At the r2SCAN with spin–orbit coupling level, rhombohedral Na₄Mn₃TiS₈ (R3̄m) shows a spin-only saturation magnetization μ₀M_s of 0.15 T.
At the r²SCAN level, tetragonal Zr₄PdZn (I422) shows an average Bader volume of Zr of 19.5 Å^3, an average Bader volume of Pd of 22.9 Å^3 and an average Bader volume of Zn of 19.4 Å^3.
According to r²SCAN, tetragonal ordered CaMg₀.₅Zn₁.₅Au₂ (P4̄m2) has a magnitude of e²qQ/h at the Mg site of 0.634 MHz and a highest pure quadrupole resonance frequency of magnesium of 0.190 MHz.
According to r2SCAN+rVV10, C10H18Cl4CoN2O2 (P-1) has a magnetization M of 0.08 Bohr magnetons per atom.
According to r2SCAN+U, trigonal FrFe(SO₄)₂ (P3̄) has an absolute local spin moment on Fe including SOC of 4.07 μ_B.
At the r²SCAN level, CaCuAuGa2 (I-4m2) shows a NN Ga–Ga separation of 2.51 Å, a nearest-neighbour Au–Ga distance of 2.52 Å, a nearest-neighbour Cu–Ga distance of 2.52 Å and a nearest-neighbour Ca–Ga distance of 3.28 Å.
According to r2SCAN+U, monoclinic K₃BaCe₂O₆ (C2/m) has a zz component of the Ba electric-field-gradient tensor in its principal axis system of 20.1 ×10²¹ V/m², an asymmetry parameter η of the Ba EFG tensor of 0.03, a magnitude of e²qQ/h at the Ba site of 114 MHz and a highest pure quadrupole resonance frequency of barium of 57.2 MHz.
According to r²SCAN, beta-LiPb (Pm3̄m) has an intraband plasma frequency of 9.80 eV, a Fermi velocity vF (rms) of 15.9 ×10⁵ m/s and a ρ0λ product of 8.28 ×10⁻¹⁶ Ω m².
At the HSE level, rhombohedral NiSnO₃ (nickel(II) stannate) (R3c) shows a calculated VBM–CBM gap of 2.94 eV.
At the r²SCAN level, triclinic PdAlF₆ (P1̄) shows an electron density-of-states effective mass of 36 m₀, an electron effective density of states (Nc) at 300 K of 5.4e+21 per cm³, a gap to the next-higher conduction band in the same spin channel of 0.54 eV, a valence-band hole effective mass of 24 m₀, a DOS effective mass m*_DOS (holes) of 16 m₀ and a valence band effective density of states Nv at 300 K of 1.7e+21 per cm³.
According to r2SCAN shifted to the HSE06 gap, monoclinic LaTm₃S₆ (P2₁/m) (remark: 4f levels left out) has a calculated E_onset − Eg of 0.78 eV, an optical absorption edge at 10 μm⁻¹ (direct transitions only) of 3.74 eV, a direct absorption coefficient at 589 nm of 0.029 per μm and a maximum theoretical PV efficiency for a 0.5-micrometer-thick absorber (direct absorption only) of 8.3 %.
According to r2SCAN+U, rhombohedral K₂TlNi₃F₁₂ (R3̄m) has a Fermi-level density of states g(EF) in the presence of SOC of 0.03 per eV per atom.